Calculated properties

Within LC-ωPBE-D3(BJ)/SMD//B3LYP-D4 with no outer waters, the aqueous conversion of [Hg(NO3)(OH)(H2O)2] (distorted seesaw, singlet, ligand bound by 1 O) to [Hg(NO3)(OH)(H2O)] (T-shaped, singlet, ligand bound by 1 O) (balanced by liquid water; ligand, in any protonation state: nitrate) (remark: not checked against measurements) is found to have a Gibbs energy change under standard-state conditions at 25 °C of -7.7 kJ mol⁻¹.
Within PBE0-D3(BJ)/SMD//B3LYP-D4 with no outer waters, the aqueous conversion of [Ru(HO2)3(H2O)3]⁺ (distorted octahedral, singlet, ligand bound by 3 O, protonated at O ×3) to [Ru(HO2)3(H2O)3]⁺ (octahedral, triplet, ligand bound by 3 O, protonated at O ×3) (ligand, in any protonation state: peroxide) (remark: not checked against measurements; a structure keeps a stray imaginary mode) is found to have a Gibbs energy change under standard-state conditions at 25 °C of 12.9 kJ mol⁻¹.
Within PBE0-D3(BJ)/SMD//B3LYP-D4 with no outer waters, the aqueous conversion of [Hf(C6H4NO2)(OH)(H2O)5]²⁺ (dodecahedral, singlet, ligand bound by 1 carboxyl O and 1 ring N) to [Hf(C6H4NO2)(OH)(H2O)4]²⁺ (pentagonal bipyramidal, singlet, ligand bound by 1 carboxyl O and 1 ring N) (balanced by liquid water; ligand, in any protonation state: picolinate) (remark: not checked against measurements) is found to have a Gibbs energy change under standard-state conditions at 25 °C of -8.4 kJ mol⁻¹.
the aqueous conversion of [Fe(C3H4N2)2(H2O)4]²⁺ (octahedral, quintet, ligand bound by 2 ring N, protonated at ring N ×2) to [Fe(C3H4N2)2(H2O)3]²⁺ (trigonal bipyramidal, quintet, ligand bound by 2 ring N, protonated at ring N ×2) (balanced by liquid water; ligand, in any protonation state: pyrazole) was studied in LC-ωPBE-D3(BJ)/SMD//B3LYP-D4 with no outer waters (remark: not checked against measurements), where its Gibbs energy change under standard-state conditions at 25 °C equals -0.3 kJ mol⁻¹.
Within ωB97M-V/SMD//B3LYP-D4 with no outer waters, the aqueous conversion of [Ge(C7H4O3)(OH)4]²⁻ (octahedral, singlet, ligand bound by 1 carboxyl O and 1 phenolic O) to [Ge(C7H4O3)(OH)4]²⁻ (trigonal bipyramidal, singlet, ligand bound by 1 phenolic O) (ligand, in any protonation state: salicylate) (remark: not checked against measurements) is found to have a Gibbs energy change under standard-state conditions at 25 °C of 13.0 kJ mol⁻¹.
Within ωB97M-V/SMD//B3LYP-D4 with no outer waters, the aqueous conversion of [Bi(C2H6NO)(C2H8NO)(H2O)4]³⁺ (distorted pentagonal bipyramidal, singlet, ligand bound by 1 alcohol O, 1 alcohol OH and 1 amine N, protonated at amine N and coordinated alcohol O) to [Bi(C2H7NO)2(H2O)5]³⁺ (pentagonal bipyramidal, singlet, ligand bound by 1 alcohol O and 1 amine N, protonated at alcohol O and amine N) (balanced by liquid water; ligand, in any protonation state: ethanolamine) (remark: not checked against measurements) is found to have a Gibbs energy change under standard-state conditions at 25 °C of 27.3 kJ mol⁻¹.
Within r2SCAN-D4/SMD//B3LYP-D4 with no outer waters, the aqueous conversion of [Ce(H2NSO3)(H2O)8]²⁺ (tricapped trigonal prismatic, doublet, ligand bound by 1 sulfuryl O) to [Ce(H2NSO3)(H2O)7]²⁺ (dodecahedral, doublet, ligand bound by 1 sulfuryl O) (balanced by liquid water; ligand, in any protonation state: sulfamate) (remark: not checked against measurements; Ce's f orbital was held fixed, which can move it by several kJ/mol) is found to have a Gibbs energy change under standard-state conditions at 25 °C of 2.0 kJ mol⁻¹.
Within r2SCAN-D4/SMD//B3LYP-D4 with no outer waters, the aqueous conversion of [Co(C7H4O3)(H2O)4] (octahedral, quartet, ligand bound by 1 carboxyl O and 1 phenolic O) to [Co(C7H4O3)(H2O)3] (trigonal bipyramidal, quartet, ligand bound by 1 carboxyl O and 1 phenolic O) (balanced by liquid water; ligand, in any protonation state: salicylate) (remark: not checked against measurements) is found to have a Gibbs energy change under standard-state conditions at 25 °C of 9.1 kJ mol⁻¹.
the aqueous conversion of [Ga(C5H8NO2)(H2O)4]²⁺ (octahedral, singlet, ligand bound by 1 amine N and 1 carboxyl O) to [Ga(C5H9NO2)(OH)(H2O)3]²⁺ (trigonal bipyramidal, singlet, ligand bound by 1 carboxyl O, protonated at amine N) (balanced by liquid water; ligand, in any protonation state: L-prolinate) was studied in LC-ωPBE-D3(BJ)/SMD//B3LYP-D4 with no outer waters (remark: not checked against measurements), where its Gibbs energy change under standard-state conditions at 25 °C equals 15.8 kJ mol⁻¹.
Within r2SCAN-D4/SMD//B3LYP-D4 with no outer waters, the aqueous conversion of [Co(C4H5O6)(H2O)4]²⁺ (octahedral, singlet, ligand bound by 1 alcohol OH and 1 carboxyl O, protonated at alcohol O, carboxyl O and coordinated alcohol O) to [Co(C4H5O6)(H2O)5]²⁺ (octahedral, singlet, ligand bound by 1 carboxyl O, protonated at alcohol O ×2 and carboxyl O) (balanced by liquid water; ligand, in any protonation state: L-tartrate) (remark: not checked against measurements) is found to have a Gibbs energy change under standard-state conditions at 25 °C of 13.7 kJ mol⁻¹.
Within r2SCAN-D4/SMD//B3LYP-D4 with no outer waters, the aqueous conversion of [Ti(C6H6O7)(OH)(H2O)2]⁺ (distorted octahedral, singlet, ligand bound by 1 alcohol O and 2 carboxyl O, protonated at carboxyl O ×2) to [TiO(C6H7O7)(H2O)2]⁺ (octahedral, singlet, ligand bound by 1 alcohol OH and 2 carboxyl O, protonated at carboxyl O ×2 and coordinated alcohol O) (balanced by liquid water; ligand, in any protonation state: citrate) (remark: not checked against measurements) is found to have a Gibbs energy change under standard-state conditions at 25 °C of 27.7 kJ mol⁻¹.
the aqueous conversion of [WO2(C2H3O2)2(OH)(H2O)]⁻ (distorted octahedral, singlet, ligand bound by 2 carboxyl O) to [WO3(C2H3O2)(C2H4O2)]⁻ (octahedral, singlet, ligand bound by 3 carboxyl O, protonated at carboxyl O) (balanced by liquid water; ligand, in any protonation state: acetate) was studied in ωB97M-V/SMD//B3LYP-D4 with no outer waters (remark: not checked against measurements), where its Gibbs energy change under standard-state conditions at 25 °C equals -2.2 kJ mol⁻¹.
Within ωB97M-V/SMD//B3LYP-D4 with no outer waters, the aqueous conversion of [Ce(H2PO2)(H2O)7]²⁺ (dodecahedral, doublet, ligand bound by 1 O) to [Ce(H2PO2)(H2O)6]²⁺ (pentagonal bipyramidal, doublet, ligand bound by 1 O) (balanced by liquid water; ligand, in any protonation state: hypophosphite) (remark: not checked against measurements) is found to have a Gibbs energy change under standard-state conditions at 25 °C of 12.0 kJ mol⁻¹.
the aqueous conversion of [Y(C5H7O2)(OH)(H2O)5]⁺ (square antiprismatic, singlet, ligand bound by 2 carbonyl O) to [Y(C5H7O2)(OH)(H2O)4]⁺ (pentagonal bipyramidal, singlet, ligand bound by 2 carbonyl O) (balanced by liquid water; ligand, in any protonation state: acetylacetonate) was studied in ωB97M-V/SMD//B3LYP-D4 with 12 explicit outer waters and a learned potential's vibrations (remark: not checked against measurements; unsure by about 10 kJ/mol), where its Gibbs energy change under standard-state conditions at 25 °C equals 15.0 kJ mol⁻¹.
the aqueous conversion of [ReO3(C2HO4)(H2O)2] (distorted octahedral, singlet, ligand bound by 1 carboxyl O, protonated at carboxyl O) to [ReO2(C2O4)(OH)(H2O)] (octahedral, singlet, ligand bound by 2 carboxyl O) (balanced by liquid water; ligand, in any protonation state: oxalate) was studied in r2SCAN-D4/SMD//B3LYP-D4 with no outer waters (remark: not checked against measurements), where its Gibbs energy change under standard-state conditions at 25 °C equals 5.4 kJ mol⁻¹.
Within ωB97M-V/SMD//B3LYP-D4 with 12 explicit outer waters and a learned potential's vibrations, the aqueous conversion of [TeF3(OH)(H2O)] (square pyramidal, singlet) to [TeF3(OH)(H2O)2] (pentagonal pyramidal, singlet) (any H2O consumed or released counted as liquid water) (remark: not checked against measurements; unsure by about 10 kJ/mol) is found to have a Gibbs energy change under standard-state conditions at 25 °C of 5.0 kJ mol⁻¹.